Compound	Space group	System	Functional	Remark	Result
shorted capacitor of (0001)-oriented wurtzite-type GaN with (001)-oriented, SrO-terminated SrVO3 electrodes	-	8 cation planes thick, cubic perovskite SrVO3 strained to fit the film, abrupt single-domain model, planes counted from the interface that the polarization points away from	r2SCAN+rVV10	not checked against measurements; an electrode reconstructed	local density of states at the Fermi energy in cation plane 1 0.085 per eV per cation; local density of states at the Fermi energy in cation plane 2 0.013 per eV per cation; local density of states at the Fermi energy in cation plane 3 0.0014 per eV per cation; local density of states at the Fermi energy in cation plane 4 0.00052 per eV per cation; local density of states at the Fermi energy in cation plane 5 0.0015 per eV per cation; local density of states at the Fermi energy in cation plane 6 0.0062 per eV per cation
Si2Cl6 adsorbate on a clean GaN(10-10) substrate	-	intact molecule, surface coverage 1.01 nm^-2	r2SCAN+rVV10	not checked against measurements; partly dissociated, with a bond stretched by over 18%; at best metastable, as a reacted form is lower in r2SCAN+rVV10	adsorption energy, negative when adsorption is favourable -2.47 eV
fluorinated (-111) facet of m-ZrO2 carrying 18.0 F per square nanometre	-	ligand transfer F* + TiCl4 → Cl* + TiFCl3, which hands Cl to a top Zr atom (originally bonded to 5 F and 3 O; already with 1 Cl in place of as many F), periodic surface cell, 1.33 nm² in area	RPBE//r2SCAN+rVV10	not checked against measurements; the ligand ends on another atom; the starting surface has a lower form; the surface is metastable, as it has a lower form	net reaction energy including product desorption, relative to the separated reactants 0.18 eV; desorption energy of the volatile product -1.47 eV
an As dangling bond (backed by two Ga and one In) with added H near the interface of Al2O3 on In0.5Ga0.5As(110)	-	0.6 Å into the In0.5Ga0.5As from interface 1, the upper (110) face of In0.5Ga0.5As against Al2O3	HISS	one site in one model; the defect moves or rebonds away from this site; a lower structure may be missing; includes a wider rearrangement of the stack; not checked against measurements	hydrogen binding energy referenced to the free atom (Fermi energy at the In0.5Ga0.5As valence-band maximum, positive if favourable) 2.24 eV; energy cost of removing the bound H as a free atom with E_F at mid-gap of In0.5Ga0.5As 1.92 eV
Ru(C6H6) + CH4 → RuH(C6H6)(CH3) (gas phase, oxidative addition)	-	-	PW6B95-D3(BJ)//ωB97X-D3(BJ) (ωB97X-V for some structures)	the same calculation in ωB97M-V missed its lab check on activation energies; spin-contaminated; a lower saddle may exist; a far lower saddle may exist	ΔH_TS (298 K, singlet, step 1 of 2, vs. separated reactants) 9.6 kJ/mol
H2* → 2 H* on Al/Ir-terminated IrAl(110) at 8.8 Cl nm⁻² precoverage	-	slab area 1.02 × 10⁻¹⁴ cm² per cell	harmonic transition-state theory on r2SCAN+rVV10//rev-vdW-DF2	the same calculation in rev-vdW-DF2 missed its lab check on clean surfaces' barriers; the surface itself rearranges; the barrier may be too low, as DFT didn't follow the whole path	log₁₀(k_−1/s⁻¹), reverse step, per site with θ = 1 for each reacting adsorbate, T = 300 °C -3.4
adsorbate-free GaAs(111)A in its (2×2) phase	-	reaction H2O(g) → OH* + H* (dissociative adsorption; OH goes to the Ga atom and H to the As atom) at two bonded surface atoms (bare Ga and bare As), slab model with a 1.66 nm² lateral cell	HSE06-D3(BJ)//r2SCAN+rVV10	r2SCAN+rVV10 missed its lab check on barriers	activation barrier relative to the adsorbed state 1.36 eV; ΔE_TS with reactants at infinite separation as reference 0.89 eV; energy barrier of the reverse step 1.03 eV
AbbA/AcB-stacked PtSSe over GaS (S, Pt and Se planes from the bottom up)	-	sites labeled bottom to top, uppercase for anions and lowercase for cations, strained to the same lattice parameter	LDA	not checked against measurements	energy with respect to the AbbA BaC stacking configuration 65.11 meV per unit cell; vertical distance between the nearest atomic planes of adjacent layers 3.642 Å; potential step ΔV (upper minus lower vacuum) 602.2 mV
heavily C-doped Si3Ge (P-4m2) with 0.521% substitution on the Si sublattice (1.9×10²⁰ cm⁻³)	-	ordered alloy, periodic array of neutral dopants, site next to 4 Si, undoped r2SCAN lattice, site symmetry -42m, no SOC	r2SCAN	not checked against measurements; another form is close in energy, and other methods may prefer it	conduction band velocity normalized to the undoped band's at the level one electron per dopant would reach (corrected for the dopant array's band folding) 1.01; unfolded CB spectral weight at E_F assuming 1 e⁻ per dopant 99 %; C character of the conduction band at the Fermi level corresponding to one electron per dopant 0.1 %; projected weight of the undoped conduction band on the atom to be replaced, at the level one electron per dopant would reach 0.3 %
amorphous In-Ga-O with In:Ga = 2:1	-	O atom (bonded to 3 In and 1 Ga at 1.85 to 2.57 Å), non-defective cell, melt-quench realization 5	r2SCAN	such values missed their lab check; a learned potential made the glass	oxygen-17 quadrupolar coupling C_Q -2.28 MHz; quadrupole asymmetry parameter η 0.54
(001)-oriented ferroelectric PbZr0.5Ti0.5O3 film (P4mm) sandwiched between short-circuited rhodium-terminated RhAl(001) electrodes	-	16 cation planes thick, ending in (Zr,Ti)O2 below and PbO above, ordered alloy, CsCl-type RhAl strained to fit the film, abrupt single-domain model, polarized toward the top interface, at the interface that the polarization points away from	r2SCAN+rVV10	not checked against measurements; the electrode is strained by up to 5.2%	2D density of O(film)···Rh(electrode) close contacts 12.6 per nm²; length of the shortest contact between oxygen in the film and rhodium in the electrode 2.05 Å; average O(film)–Rh(electrode) contact distance 2.05 Å; 2D density of Zr(film)···Rh(electrode) close contacts 12.6 per nm²; length of the shortest contact between zirconium in the film and rhodium in the electrode 3.09 Å; average Zr(film)–Rh(electrode) contact distance 3.10 Å
β-Si3N4(0001) with Cl and NH coverages of 6.0 and 6.0 nm⁻²	-	etch step (*N)SiCl3 + HCl(g) + H2O(g) → *NH + H2O(g) + SiCl4(g) (HCl breaking the last Si-N back bond, with H2O as the proton's relay; once the site has reacted with 2 HCl), simulation box with 1.50 nm² in-plane area	HSE06-D3(BJ)//r2SCAN+rVV10	not checked against measurements; includes the strain of a crowded layer	pre-reaction coadsorption energy of the two molecules (negative values indicate binding) -0.63 eV; energy of the separated products relative to the separated reactants -0.91 eV; ΔE (separated reactants → adsorbed products) -1.83 eV; desorption energy E_des of both gas-phase products 0.91 eV
MoS2	-	S primary knock-on atom (PKA), 2H phase, CN = 3 (Mo), 150-atom supercell, T = 0 K, r2SCAN+rVV10 lattice parameters, v₀ ∥ [-0.11 -0.89 1 -0.55], 104° from a bond axis, miss distance 1.1 Å to the S atom 4.7 Å ahead, single MD trajectory, 14.3 eV PKA	HSE06 on r2SCAN geometries	not checked against measurements	trajectory's peak potential energy above that of the defect-free crystal 11.29 eV
PH2* → PH* + H* on η2-CuAl(001) (Al/Cu-terminated, axis convention b < c < a)	-	-	harmonic transition-state theory on RPBE//rev-vdW-DF2	-	log10 of the forward rate coefficient in s⁻¹ at 200 °C 3.4; log10 of the forward rate coefficient in s⁻¹ at 300 °C 5.1; log10 of the forward rate coefficient in s⁻¹ at 400 °C 6.3; log₁₀(k_−1/s⁻¹), reverse step, per site with θ = 1 for each reacting adsorbate, T = 300 °C 4.5
ZrSiO4	I41/amd	La–H defect pair (La_{Zr}–H_{i}), charge 0, C1 symmetry, local vibrational mode: the 2nd highest of 4, a bend or wag of H across its bond to O	r2SCAN	-	KE(defect H)/KE(mode) 0.90; mode kinetic energy fraction on O at 0.99 Å from the defect's H 0.05; squared amplitude of the normalized mass-weighted eigenvector on a Si atom close to the defect 0.02; tilt of the defect H atom's oscillation direction away from the c-axis 63 degrees
β-Ga2O3	-	S–vacancy defect pair (SO–VGa), Ga site with 4 O at avg. 1.84 Å and O site with 4 Ga at avg. 2.01 Å, spin moment 1 μB for charge +2 and 0 μB for charge +1, metastable state at charges +2 and +1	HSE06	it has rearranged away from the named sites; one charge is never the lowest (negative U); the same atoms are lower as another defect; such barriers missed their lab check, and real ones can be far lower	Marcus barrier height for electron trapping at the defect with charge +2 0.33 eV
wurtzite ZnO	P63mc	In on Zn's site next to a vacancy of Zn, net spin 1 μB at charge 0 and 0 μB at charge -1	HSE06	-	charge-state transition level (0/-1) referenced to the VBM 0.81 eV; charge-state transition level (0/-1) under the CBM 1.73 eV
α-Al2O3	R-3c	Zn on Al's site next to interstitial H, net spin 0 μB at charge 0 and 1 μB at charge -1, in a metastable form at charge 0	r2SCAN	one charge is never the lowest (negative U); such values missed their lab check	structural relaxation energy of the q = 0 state from the atomic positions of the q = -1 state 3.70 eV
C at the Σ5 symmetric tilt grain boundary on the (210) plane with [001] tilt axis in fcc Au	-	solute coverage of one atom per 0.76 nm²	r2SCAN	not checked against measurements	free-surface segregation energy from an interstitial site in bulk Au (negative if bound), solute left where the cleavage finds it -0.99 eV
bare Ni(111)	-	ordered monolayer of the phosphonic acid C11H23O3P (R-PO(OH)2 → RPO3H* + ½ H2, R = undec-10-enyl), 3.21 molecules per nm², 1 per cell	r2SCAN+rVV10 on rev-vdW-DF2 geometries	not checked against measurements; uncertain by about 0.2 μB	Δμ_spin of the ferromagnetic slab (coated − uncoated) 0.1 μB per molecule
(2×2)-O/Ru(0001) (0.25 ML, hcp hollow)	-	Zn atom (bonded to 2 C, and to Ru of the surface) of intact adsorbed ZnEt2, surface coverage 0.57 nm⁻²	r2SCAN+rVV10	at best metastable, as a reacted form is lower	smallest bond length d(Zn–C) 1.95 Å; longest Zn–C bond length 1.97 Å; Zn–Ru(surf) bond length 2.95 Å; height relative to the topmost heavy atom of the surface before adsorption 1.8 Å
Si substituting for S in free-standing monolayer GaS	-	-	dielectric-dependent range-separated hybrid r2SCAN	the defect holds the carrier little better than the perfect sheet does; such values missed their lab check	charge-state transition level (+2/+1) referenced to the VBM 0.10 eV; charge-state transition level (+2/+1) under the CBM 4.20 eV; (+2/+1) transition level referenced to vacuum -7.24 eV
the reaction SiH3N(CH3)2* → N(CH3)2* + SiH3* on Si-terminated tetragonal WSi2(112) precovered with 4.8 CH3 per nm²	-	1.24 nm² cell	r2SCAN+rVV10//rev-vdW-DF2	the same calculation in rev-vdW-DF2 missed its lab check on clean surfaces' barriers; the layer rearranges into a higher form than its reference, and a lower one may exist; it binds differently on the clean surface	transition-state destabilization relative to the clean surface, both energies referenced to the gas (positive = less stable) 1.47 eV
diamond cubic Si	Fd-3m	Au on Si's site next to interstitial Mn, in its lowest form at each charge	DD-r2SCAN	-	defect relaxation volume in charge state -1 at E_F = E_VBM 11.7 Å3; relaxation volume at charge -1, Fermi level at the bottom of the conduction band 14.5 Å3; dΔE_f/dε for (001) in-plane biaxial strain (positive in tension), q = -1, ε_F = 0 at the VBM -92 meV/%; strain derivative of the defect formation energy for uniaxial stress along [110] (tensile strain positive), charge state -1, E_F at the VBM, minimum over defect orientations -48 meV/%; max ∂E_form/∂ε for [110] uniaxial stress, tension positive, maximum taken over orientations, charge state q = -1, ε_F = VBM -37 meV/%